First-principles data

We ran GGA-PBEsol on a substitutional Zn impurity at the Co site in Ba2CoO6Pt in Fm-3m (1 out of 4) (remark: not the ground state) and found that its density of electronic states g(E) within roughly 0.4 eV on either side of the Fermi level is 0.610 states/eV per atom, its spin polarization near EF is -53.37 %, its net spin magnetisation per cell is 16.97 μB and its largest atomic spin magnetic moment is 2.772 μB.
We ran rev-vdW-DF2 on a substitutional Hf impurity at the Zr site in N3YZr2 in P-3m1 (1 out of 8) and found that its density of electronic states g(E) within roughly 0.4 eV on either side of the Fermi level is 0.284 states/eV per atom.
We ran r²SCAN+rVV10 on a neutral Y-on-Mo antisite defect in Chevrel-phase Mo6S8Y (cell size N_atoms = 30) (remark: doubtful: the average over energy may be far from the value at the Fermi level itself, and can even change the other way) and found that its density of electronic states g(E) within roughly 0.4 eV on either side of the Fermi level is 0.223 states/eV per atom.
We ran DFT-LDA on a neutral vacancy on the Si sublattice in Bi3O7Si in P6_3 (cell size N_atoms = 44) and found that its density of electronic states g(E) within roughly 0.4 eV on either side of the Fermi level is 0.096 states/eV per atom.